First-principles data

Q: What does HSE06@PBE give for a 2D sheet of ordered MoSe$_{0.5}$Te$_{1.5}$ (remark: doubtful)?
A: The ionization potential is 5.1 eV.

Q: What does DFT-PBEsol give for a 2D sheet of ordered Ge$_{0.5}$Sn$_{0.5}$Se$_{2}$?
A: The ionization potential is 5.7 eV.

Q: What does HSE06@PBE give for a sheet of Mo2S3Se?
A: The ionization potential is 5.9 eV.

Q: What does HSE06@PBE give for a sheet of Sn4S3Se (+2.25% biaxial strain in its plane) (remark: doubtful)?
A: The ionization potential is 4.7 eV.

Q: What does DFT-PBE give for a sheet of W2MoTe2SSe3 (-1.5% biaxial strain in its plane) (remark: doubtful)?
A: The ionization potential is 4.9 eV.

Q: What does DFT-PBE give for a sheet of GeP?
A: The ionization potential is 5.6 eV.

Task: estimate the DFT-HSE06 result for a 2D sheet of ordered InTe$_{0.5}$Se$_{0.5}$ (biaxial strain ε$_{∥}$ = -1%).
Answer: ionization potential 5.6 eV

Task: estimate the DFT-r2SCAN result for a sheet of CdI2.
Answer: ionization potential 6.7 eV

Task: estimate the revPBE+D3(BJ) result for a 2D sheet of tin disulfide (SnS$_{2}$).
Answer: ionization potential 5.8 eV

Task: estimate the DFT-PBE result for a 2D sheet of ordered W$_{0.5}$Mo$_{0.5}$S$_{2}$.
Answer: ionization potential 5.8 eV

Q: What does SCAN give for a 2D sheet of SnSr$_{3}$O$_{4}$ (remark: doubtful)?
A: The ionization potential is 3.2 eV.

Task: estimate the DFT (LDA) result for a 2D sheet of bismuth sulfide (Bi$_{2}$S$_{3}$).
Answer: ionization potential 6.0 eV

Task: estimate the DFT-PBEsol result for a 2D sheet of GeSb$_{2}$SeTe$_{3}$ (biaxial strain ε$_{∥}$ = -2.4%) (remark: doubtful).
Answer: ionization potential 4.7 eV

Q: What does HSE06@PBE give for a 2D sheet of tungsten disulfide (WS$_{2}$)?
A: The ionization potential is 5.9 eV.

Task: estimate the r²SCAN+SOC result for a 2D sheet of lead tetrafluoride (PbF$_{4}$).
Answer: ionization potential 11.0 eV

Task: estimate the DFT-PBEsol result for a 2D sheet of chromium(III) oxychloride (CrOCl) (biaxial strain ε$_{∥}$ = +2.4%).
Answer: ionization potential 5.7 eV

Q: What does DFT-HSE06 give for a 2D sheet of BiSbSe$_{2}$Te?
A: The ionization potential is 5.9 eV.

Q: What does DFT-r2SCAN give for a 2D sheet of ordered AlSe$_{0.5}$S$_{0.5}$ (biaxial strain ε$_{∥}$ = +1%)?
A: The ionization potential is 6.2 eV.

Q: What does DFT-PBE give for a 2D sheet of BiSnSbTe$_{4}$ (biaxial strain ε$_{∥}$ = -3%)?
A: The ionization potential is 4.7 eV.

Q: What does DFT-PBEsol give for a 2D sheet of BiSb$_{3}$Se$_{6}$?
A: The ionization potential is 5.5 eV.

Q: What does DFT-HSE06 give for a 2D sheet of ordered GeS$_{0.5}$Se$_{0.5}$?
A: The ionization potential is 4.5 eV.

Q: What does DFT-r2SCAN give for a 2D sheet of BiSbSeTe$_{2}$ (uniaxial strain of +1.5% parallel to the shortest primitive vector)?
A: The ionization potential is 5.3 eV.

Q: What does DFT-PBEsol give for a 2D sheet of zirconium nitride chloride (ZrNCl) (biaxial strain ε$_{∥}$ = -1.2%)?
A: The ionization potential is 6.4 eV.

Task: estimate the DFT-PBEsol result for a 2D sheet of titanium disulfide (TiS$_{2}$) (with the lattice vectors of SnS$_{2}$).
Answer: ionization potential 6.3 eV

Task: estimate the HSE06@PBE result for a 2D sheet of indium monotelluride (InTe).
Answer: ionization potential 5.3 eV

Task: estimate the DFT-PBE result for a 2D sheet of Ge$_{2}$Bi$_{3}$SbTe$_{8}$ (biaxial strain ε$_{∥}$ = -1.5%).
Answer: ionization potential 4.9 eV

Task: estimate the MS2 result for a 2D sheet of hafnium disulfide (HfS$_{2}$).
Answer: ionization potential 6.6 eV

Q: What does DFT-PBE give for a sheet of TiSSe (on the lattice of MoSSe) (remark: doubtful)?
A: The ionization potential is 5.7 eV.

Q: What does BLYP give for a 2D sheet of Sb$_{2}$SeTe$_{2}$?
A: The ionization potential is 5.0 eV.

Task: estimate the HSEsol result for a 2D sheet of MgSnO$_{2}$ (uniaxial strain of -1.5% parallel to the shortest primitive vector) (remark: doubtful).
Answer: ionization potential 4.3 eV

Q: What does DFT (LDA) give for a freestanding sheet of ordered GaTe0.25Se0.25S0.5 (remark: doubtful)?
A: The ionization potential is 5.8 eV.

Q: What does DFT-r2SCAN give for a sheet of Ga2SeS (-0.5% biaxial strain in its plane) (remark: doubtful)?
A: The ionization potential is 6.4 eV.